Within PBE0-D3(BJ)//ωB97X-D3(BJ), the gas-phase ion-pair formation e⁻ + ZnCl(StBu) → ZnCl⁻ + StBu⁺ (rearranged) + e⁻ (remark: not checked against measurements) is found to have a reaction threshold energy from thermochemistry at 0 K of 7.56 eV.